| Formula | Case | Method | Remark | Length of the new As-O bond in the product [Å] |
|---|---|---|---|---|
| amorphous Al2O3 film surface with an areal OH density of 7.2/nm² | reaction O-H* + AsH3 → O-AsH2* + H2, 1.11 nm² cell | r2SCAN+rVV10 | a product has no bond to the surface, and might desorb; includes a surface proton's move; one patch of a glass that a learned potential made; the slab has a lower form | 1.88 |
| dried amorphous SiO2, with strained, exposed Si and 1.4 free OH per nm² | reaction O-H* + AsH3 → O-AsH2* + H2, 1.45 nm² cell | r2SCAN+rVV10 | one patch of a glass that a learned potential made; the slab has a lower form | 1.82 |